First-principles data

r2SCAN+rVV10 gives the band of the bend of OH bonded to Si (mixed with the Si-O stretch of OH bonded to Si; 2 modes per cell) at the reacting site before the step O-H* + Hf(NEtMe)4 → O-Hf(NEtMe)3* + HNEtMe on Si(100)-(2×1) surface made up of H–Si–Si–OH dimers with all OH groups on one side of the row (simulation cell of 1.2 nm²) (remark: not checked against measurements) an IR intensity per cell with the field normal to the surface of 28 km/mol. r2SCAN+rVV10 gives the band of the S-C stretch of CH2 bonded to C and S (one mode per cell) at the reacting site after the step OH* + EtSH → SEt* + H2O on hydroxylated m-HfO2(-111) with 2.3 terminal and 2.3 bridging OH groups per nm² (simulation cell of 1.3 nm²) (remark: not checked against measurements; the product may have lower forms) an IR intensity per cell with the field normal to the surface of 0.1 km/mol.